Simulation summary

α-trisilicon tetranitride, Fe substitutional on Si, Wyckoff 6c, CN = 4 (N), d_avg = 1.74 Å / DFT (r2SCAN) / unpaired electron count at charge +2: 2 / unpaired electron count at charge 0: 4 / unpaired electron count at charge -1: 5 / unpaired electron count at charge -2: 4 / μ_Fe in the PAW sphere at defect charge state q = +2: 1.41 μ_B / μ_Fe in the PAW sphere at defect charge state q = 0: 3.30 μ_B
bare W(110), ordered monolayer of the sulfonic acid C10H5F17O3S (R-SO3H → RSO3* + ½ H2, R = 1H,1H,2H,2H-perfluorodecyl), 2.83 molecules per nm², 1 per cell / rev-vdW-DF2 (remark: not checked against measurements) / reaction energy per molecule relative to the uncoated surface and gas-phase molecules (negative = favorable): -3.03 eV / monolayer formation energy per unit area from the uncoated surface and the gas (negative if favourable): -8.6 eV/nm² / φ (uncoated substrate): 5.08 eV
Si(110), with one H on each top Si atom, after adsorbing 6.4 H per nm², reaction 1/2 H2(g) → H(surface), 1.25 nm² cell / RPBE//r2SCAN+rVV10 (remark: r2SCAN+rVV10 missed its lab check on metals; a rebuilt layer, which a real surface needn't reach) / mean reaction energy between zero coverage and this coverage: 0.09 eV / ΔEr averaged over the coverage interval starting at 4.8 nm⁻² and ending at this coverage: -0.04 eV
the reaction BHF2* → BF2* + H* on Mo(321) / RPBE//rev-vdW-DF2 / activation energy from the adsorbed reactant: 0.01 eV / transition-state energy referenced to the vapor-phase reactant: -0.51 eV
gaseous Mo(CO)4(NH3)⁺, doublet, cation of: amminetetracarbonylmolybdenum / ωB97X-D3(BJ) / shortest Mo–C bond length (central atom to ligand): 1.996 Å / longest Mo–C distance from the central atom to a ligand: 2.091 Å / r(Mo-N): 2.275 Å / smallest C–Mo–C bond angle: 85 ° / largest carbon–molybdenum–carbon bond angle: 180 ° / smallest angle subtended at molybdenum by its carbon and nitrogen neighbours: 90 °
surface step CH3CH* + O* → CH3C* + OH* on the (211) face of iridium / RPBE//rev-vdW-DF2 / barrier height from the separately adsorbed reactants: 2.11 eV
hydrogenated amorphous silicon carbonitride (SiCN:H) with 39% H (modelled as Si36N22C28H54), one CO molecule, at one cell's bottleneck, in a ring of 12 Si, 5 C and 7 N atoms, centred 1.38 Å from the nearest atom of the undisturbed glass, closest contact C to H 2.02 Å, at the transition state / r2SCAN+rVV10 (remark: the glass is a bond-switching model; for the intact gas, which may also react with the glass) / net charge of the molecule from Bader analysis: -0.05 e / bond length r of the molecule: 1.139 Å / maximum atomic displacement of the glass: 1.18 Å / deformation energy of the glass: 0.69 eV
4H-SiC [P63mc], Cr on Si's site, 4H polytype, charge -1, spin 3/2, on the quasi-cubic site of Si, about Cs symmetry, nucleus: C with 3 Si at 1.85 to 1.86 Å and 1 Cr at 2.02 Å, 2.02 Å from the atom with the most spin / r2SCAN on HSE06 geometries / net spin within the atom's Voronoi cell: -0.020 electrons
monoclinic HfO2 [P21/c], N on O's site next to Sr on Hf's site, charge +3, at a 3-fold site of O, C1 symmetry, local vibrational mode: the 2nd highest of 2, mainly a stretch of O-N / PBEsol at r2SCAN's lattice (remark: its lab check passed, but had no case like this) / harmonic frequency: 1153 cm^-1
Y-doped wurtzite GaN with Y on 25% of cation sites, zero pressure, single Ga36Y12N48 SQS realization, lowest switching path found with all atoms free to move independently, 48 f.u. / HSE06 on r2SCAN+rVV10 geometries (remark: not checked against measurements) / activation barrier for ferroelectric switching: 76.6 meV per formula unit
Pca2₁ ZrO2 with 6.25% Ti on the cation sites, epitaxial constraint: polar phase (111), biaxial strain 0%, orientation of lowest energy for this phase, 1 SQS, Zr30Ti2O64 / DFT (r2SCAN) (remark: not checked against measurements) / shortest pseudocubic lattice parameter: 5.048 Å / length of the middle pseudocubic axis: 5.079 Å / pseudocubic long-axis length: 5.291 Å
O-covered Ru(10-10) at a coverage of 26.2 O atoms/nm², starting from the clean surface, reaction 1/2 O2(g) → O(surface), surface unit cell of 0.92 nm² / rev-vdW-DF2//r2SCAN+rVV10 (remark: r2SCAN+rVV10 missed its lab check; a rebuilt layer, which a real surface needn't reach; r2SCAN+rVV10's magnetism here may be an artefact) / mean reaction energy between zero coverage and this coverage: -1.79 eV / ΔEr averaged over the coverage interval starting at 17.4 nm⁻² and ending at this coverage: -1.20 eV
amorphous SiO2 (low density), one H2O molecule, transition-state structure in one cell's limiting constriction, whose centre lies 3.12 Å from the nearest atom of the undistorted network, shortest contact 2.25 Å from guest H to host O / r2SCAN+rVV10 (remark: the glass is a bond-switching model; a lower path may be missing) / net charge of the molecule from Bader analysis: -0.02 e / largest bond distance within the molecule: 0.967 Å / maximum atomic displacement of the glass: 0.04 Å / deformation energy of the glass: 0.01 eV
loss of AsH3 from BH2(AsH3) to give BH2 in the gas phase / B2GP-PLYP-D3(BJ)//ωB97X-D3(BJ) (remark: not checked against measurements; the neutral has a lower form) / 0 K bond dissociation energy: 1.02 eV
aqueous conversion of [MoO2(C2H4NO2)(OH)(H2O)] (distorted octahedral, singlet, ligand bound by 1 amine N and 1 carboxyl O) to [MoO2(C2H4NO2)(OH)] (trigonal bipyramidal, singlet, ligand bound by 1 amine N and 1 carboxyl O), balanced by liquid water; ligand, in any protonation state: glycinate / PBE0-D3(BJ)/SMD//B3LYP-D4 with no outer waters (remark: not checked against measurements) / Gibbs energy change under standard-state conditions at 25 °C: -1.9 kJ mol⁻¹
amorphous In-Ga-Zn oxide (In:Ga:Zn = 1:1:4), O atom (bonded to 1 Ga and 3 Zn; 2.43 Å from the defect) at an O vacancy holding one H (charge -1; as H on metal; the missing O was bonded to 1 In and 3 Zn; nearest metals Ga at 1.5 Å, In at 1.8 Å, Zn at 2.5 Å, Zn at 2.6 Å and Zn at 3.3 Å) / DFT (r2SCAN) (remark: such values missed their lab check; a learned potential made the glass; metals trap two of the electrons, and in HSE06 such forms are almost never as stable as charge +1) / ¹⁷O quadrupolar coupling constant C_Q: 1.21 MHz / EFG asymmetry parameter η: 0.53
tetragonal tungsten silicide [I4/mmm], vacancy-assisted Ta migration, substitutional on the W site, paired with V_W / optB86b-vdW on r2SCAN geometries (remark: not checked against measurements; a structure wasn't relaxed in its final electronic state; an upper bound; activation energies built on it missed their lab check) / barrier to migration parallel to the (001) plane: 6.69 eV / upper bound on the 3D migration barrier: 9.40 eV / highest transition-state energy among the impurity hops, referenced to the ground-state impurity–vacancy complex: 6.24 eV
interstitial H2O (molecular or as 2 OH) in a-In-Ga-Zn-O with In:Ga:Zn = 4:2:3, at a site beside a void where it rests at charge 0 as two hydroxyls, with O bonded to Zn at 1.93 Å, Ga at 1.96 Å, and O bonded to Ga at 1.92 Å, Zn at 1.97 Å, In at 2.44 Å, Fermi level at the conduction band minimum, against water vapour / DD-PBE0 (remark: a learned potential made the glass; not checked against measurements, and a related check on crystals missed; without dispersion; one site in one model) / formation energy in charge state 0: -1.03 eV
reaction H2O* + O* → 2 OH* on Ni/Si-terminated NiSi(010) (axes b < a < c) / optB88-vdW//rev-vdW-DF2 (remark: the same calculation in rev-vdW-DF2 missed its lab check) / barrier height from the separately adsorbed reactants: 0.13 eV
hydrogen interstitial (H_i) in amorphous In-Zn oxide with In:Zn = 5:1, charge -1, H coordinated by 2 In (1.91 Å, 1.94 Å), nearest-neighbour O of H at 2.67 Å / DFT (r2SCAN) (remark: a learned potential made the glass; this method's wavenumbers just missed their lab check) / top harmonic frequency among the H vibrations: 1449 cm^-1 / H Bader charge: -0.46 e
interstitial Zn in Si-rich a-SiN:H (13 at.% H), Fermi level in the centre of the gap / DD-PBE0 on r2SCAN geometries (remark: not checked against measurements; the glass is a bond-switching model; no lower charge was tried) / q of the most stable charge state: 0.00 e
Rb2LaNb2O7 [Cmcm], r2SCAN structure, axes c < b < a / HSE06 + Boltzmann transport with a constant mean free path (remark: the same calculation in r2SCAN missed its lab check; the mean Hall coefficient's sign depends on the scattering that is assumed; may not be converged; so anisotropic that a polycrystal's value can lie far from the mean; numerically unsure, as it hardly conducts in one direction) / apparent carrier concentration from the magnitude of the mean Hall coefficient at 295 K: 0.568 ×10²² cm⁻³
cation–anion co-doped tetragonal ZrO2 (P42/nmc) with Ta on 12.5% of cation sites and N on 6.25% of anion sites, zero stress, one Zr28Ta4O60N4 special quasirandom structure (SQS) / DFT-PBEsol (remark: not checked against measurements) / shortest pseudocubic lattice parameter: 5.066 Å / length of the middle pseudocubic axis: 5.069 Å / pseudocubic long-axis length: 5.213 Å
the gas-phase dissociation ScBr3 → ScBr2 + Br / ωB97M-V//ωB97X-D3(BJ) (remark: not checked against measurements; unsure, as CCSD(T) disagrees) / 0 K bond dissociation energy: 4.24 eV
an O vacancy in amorphous InGaZnO4 / HISS (remark: a learned potential made the glass; leaves out levels buried in the valence band; some of its traps are shallow in r2SCAN, and may ionise in a larger cell) / standard deviation over sites of the occupied Kohn-Sham defect level, charge 0: 0.48 eV
N2H4 on an initially clean (111) surface of CoSi2, topmost layers Si-Co-Si, associative (non-dissociative) adsorption at 0.91 nm⁻² / vdW-DF2 / shortest adsorbate–surface N–Si distance: 2.04 Å
clean Mo(110) vs. a-Si3N4 bearing 4.3 NH2/nm² and 4.3 NH/nm², initial uptake of MoCl5 after the inhibitor pyridine (100 Pa; a full layer wherever it stays), 10 Pa precursor partial pressure / transition-state theory on rev-vdW-DF2//r2SCAN+rVV10 (no better than guessing on published processes) (remark: this method missed its lab check on sticking probabilities; first steps on ideal surfaces, not a film's selectivity; one patch of a glass that a learned potential made; the slab has a lower form; this approach missed its lab check on selectivity; uptake on Mo(110) may be too high; uptake on Si3N4 may be too high) / log10[uptake rate on Mo(110) / uptake rate on Si3N4] at 250 °C: 0.0
amorphous Ga-Zn oxide (Ga:Zn = 2:1), Ga atom (neighbours O at 1.81, 1.82, 1.85 and 1.91 Å; nearest metal Zn at 3.08 Å; 3.66 Å from the defect) at an O vacancy (charge +1; the missing O was bonded to 1 Ga and 2 Zn; nearest metals Zn at 1.5 Å, Ga at 2.0 Å, Zn at 2.8 Å, Ga at 3.0 Å and Zn at 3.1 Å) / HSE06 on r2SCAN geometries (remark: a learned potential made the glass; this form is never the stable one in HSE06) / s contribution to the local spin moment in the PAW sphere: 0.002 electrons / p contribution to the atom's net spin in its projector augmented-wave (PAW) sphere: 0.002 electrons / d spin density integrated over the atom's PAW sphere: 0.001 electrons
cation–anion co-doped tetragonal HfO2 (P42/nmc) with Ta on 12.5% of cation sites and N on 6.25% of anion sites, zero stress, one Hf28Ta4O60N4 special quasirandom structure (SQS) / DFT (r2SCAN) (remark: the same calculation in r2SCAN+rVV10 missed its lab check; the tetragonal cell is distorted, and is tetragonal only on average) / ΔE relative to the polar Pca2_1 phase: 57.2 meV per formula unit
polar orthorhombic (Pca21) ZrO2 with Mg on 3.12% of the cation sites and compensating vacancies on 1.56% of the O sites, (001) epitaxial film, biaxial strain of 0%, alloy modelled by one Zr31MgO63 SQS, spatially uniform switching via a tetragonal structure / r2SCAN+rVV10 / average anion displacement relative to the cations: 0.539 Å / path-averaged Z* per anion: -1.97 e
methyl-terminated OSG (SiCOH) with Me/Si ≈ 0.67 (Si27C18O45H54 cell), one CO molecule, lowest-energy site in one cell, centered 2.99 Å from the nearest atom of the pristine glass, shortest contact C–H 2.83 Å / rev-vdW-DF2 on r2SCAN+rVV10 geometries (remark: not checked against measurements; the glass is a bond-switching model) / energy of solution from the gas phase (negative if energetically favourable): -0.28 eV
monoclinic zirconium(IV) oxide [P2_1/c], In substitutional on Zr, defect charge -1, excluding free-carrier scattering, n_def = 1×10²⁰ cm⁻³, cell with a < b < c / PBEsol (partly with r2SCAN force constants) + T-matrix and Boltzmann transport (remark: the same calculation in r2SCAN missed its lab check on dopants that give free carriers; the defect's scattering is probably a little low; the host's anharmonic force constants fit less well than usual) / lattice contribution to the thermal conductivity parallel to a at 300 K: 9.76 W/(m·K) / lattice contribution to the thermal conductivity along [010] at 300 K: 11.6 W/(m·K) / lattice thermal conductivity κL along c* at 300 K: 8.75 W/(m·K)